First-principles data

- Sn₃Sb₄ [C2/m, no. 12], Bi dopant on a Sn site (site 1 of 3), 1 in 18: PET-OMat-S (machine-learned potential) energy of substitution 0.2 eV
- ZrTeS₄, Sb dopant on a S site (next to 2 Te and 1 Zr) in a sheet, 1 in 48: HSE06 hybrid DFT total magnetic moment per cell 1 μ_B, largest on-site spin moment 0.426 μ_B
- ordered Mg₀.₅Cd₀.₅S₀.₅Se₀.₅ [Pmn2₁, no. 31], (1 0 0) face, 8.3 Å film: DFT-LDA valence band maximum below the vacuum level 6.2 eV
- AmP [Fm-3m], (001) surface, 14.0 Å film: DFT (PBEsol) spin polarisation in the vicinity of the Fermi level 99.34 %, largest on-site spin moment 5.837 μ_B
- LiNbCoAl [F-43m]: revM11 (remark: doubtful: the step to a band edge, which was taken from another method's bands, may not hold here) calculated E_gap 5.5 eV
- In3Ga4AlN8 [R3m], Hg substituting for In (site 2 of 3), 1 in 9: r2SCAN meta-GGA (remark: doubtful) total magnetic moment per cell 0.120 μ_B, largest on-site spin moment 0.038 μ_B
- Ca₄H₇F [P-43m, no. 215]: r²SCAN+rVV10 (remark: doubtful: it includes the strain energy of another functional's geometry) ΔE_f -1.1 eV per atom
- Sr₂Cu₃ZnSn₄ [C222, no. 21], Bi dopant on a Sn site (site 1 of 3), 1 in 12: HSE06 hybrid DFT DOS within ~0.4 eV of E_F 0.299 states/eV per atom
- CoAuIn [P3m1, no. 156]: MACE-MPA-0 (machine-learned potential) frequency of the lowest Γ-point optical mode (negative values denote imaginary frequencies) 64.08 cm^-1
- LaPtBN [P4/nmm, no. 129], (1 0 0) face, 7.6 Å film: DFT (PBEsol) surface energy per unit area 1.8 J/m²
- CaScBi2 [R-3m]: DFT (PBEsol) elastic constant C44 33.10 GPa
- rock-salt InN [Fm-3m], Fe substituting for In, 1 in 16: r2SCAN meta-GGA a 4.641 Å, mean dopant–neighbour distance over the 6 closest atoms 2.253 Å, lattice volume change on a per-atom basis -1.323 %
- Pd₈Cu₂In [C2/m, no. 12], (0 0 1) face, 11.8 Å film: HSE06 hybrid DFT E_vac − E_F 4.7 eV
- Y₄CuSeS₂ [P2/m, no. 10], Ta dopant on an Y site (next to 2 Cu, 3 S and 1 Se), 1 in 16: r2SCAN meta-GGA energy of substitution 3.1 eV
- LaAg₄Al₂, (100) slab, about 10 Å thick (on the ordered crystal's own axes), with Li for the outermost Ag: HSEsol calculated E_gap 0.0 eV
- Ca₃ZnAl₃Ge₂ [P31m, no. 157], Cu dopant on a Ge site, 1 in 6: HSE12s DOS within ~0.4 eV of E_F 0.280 states/eV per atom